DFT results

* Cu₃SbS₄ (space group P-43m): PET-OMAD-S (machine-learned potential) lowest ω_opt(Γ) (< 0 if imaginary) 65.67 1/cm
* Hf₄AuGa (space group I422): revTPSS mean atomic volume 19.6 Å3/atom
* TiNi4Ga (space group Cmmm), on the lattice of ScNi4Ga: HSEsol average DOS within approximately ±0.2 eV of the Fermi level 0.546 states/eV per atom
* Hf₂SSe₂Te (space group P3m1), ε_[11-20] = +0.75%, uniaxial: rVV10 average DOS within approximately ±0.2 eV of the Fermi level 0.229 states/eV per atom, strain energy 0.358 meV atom⁻¹, uniaxial stress (+ tensile, − compressive) 0.639 GPa